Simulation summary

KNO<sub>3</sub>-IV, (010) slab, thickness t = 5.3 Å / PBEsol+D3 / surface energy 0.38 J m⁻²
Sr<sub>3</sub>As<sub>4</sub> (space group Fdd2, #43), (010) slab, thickness t = 8.9 Å / SevenNet-l3i5 (machine-learned potential) / surface energy 0.43 J m⁻²
PdNiBi<sub>2</sub> (space group P-3m1, #164), (11-20) slab, thickness t = 8.4 Å / GGA-PBEsol / surface energy 0.87 J m⁻²
face-centered cubic Ag, (001) slab, thickness t = 10.1 Å / GGA-PBE (remark: doubtful: it includes the strain energy of another functional's geometry) / surface energy 0.79 J m⁻² [lab value: Ag (Fm-3m): mean surface energy = 1.14 J/m² (crystal-vapor)]
CaNi<sub>2</sub>Ge<sub>2</sub> (space group I4/mmm, #139), (100) slab, thickness t = 4.0 Å / GGA-PBE (remark: doubtful: it includes the strain energy of another functional's geometry) / surface energy 1.24 J m⁻²
Ta2O5 (space group Cmmm), (010) surface, 19.7 Å film / PET-OMAD-S (machine-learned potential) / surface energy 0.76 J m⁻²
HfMoN<sub>2</sub> (space group P-6m2, #187), (11-20) slab, thickness t = 3.6 Å / GGA-PBE / surface energy 1.41 J m⁻²
ordered W<sub>0.5</sub>Mo<sub>0.5</sub> (space group Cmmm, #65), (100) slab, thickness t = 9.5 Å / MACE-MPA-0 (machine-learned potential) / surface energy 3.63 J m⁻²
InN (space group F-43m, #216), (110) slab, thickness t = 8.8 Å / PET-OMAD-S (machine-learned potential) / surface energy 1.45 J m⁻²
CoNiCu (space group Imm2, #44), (010) slab, thickness t = 5.3 Å / EAM (force field) / surface energy 1.82 J m⁻²
HfTiO4 (space group C2/m), (100) surface, 12.1 Å film / GGA-PBEsol / surface energy 0.95 J m⁻²
ZrTi<sub>2</sub>N<sub>3</sub> (space group Immm, #71), (010) slab, thickness t = 8.8 Å / GGA-PBEsol (remark: doubtful: it includes the strain energy of another functional's geometry) / surface energy 1.53 J m⁻²
BaNi2As2 (space group C2/m), (001) surface, 7.8 Å film / GGA-PBE / surface energy 0.58 J m⁻²
Sr<sub>2</sub>Ge (space group Pnma, #62), (010) slab, thickness t = 10.2 Å / CHGNet 0.3.0 (machine-learned potential) / surface energy 0.33 J m⁻²
TaTiSi<sub>2</sub> (space group Cmmm, #65), (100) slab, thickness t = 8.9 Å / r²SCAN (remark: doubtful: it includes the strain energy of another functional's geometry) / surface energy 2.09 J m⁻²
ordered Ga<sub>0.75</sub>Al<sub>0.25</sub>N (space group C2/m, #12), (010) slab, thickness t = 4.5 Å / PET-OMat-S (machine-learned potential) / surface energy 2.16 J m⁻²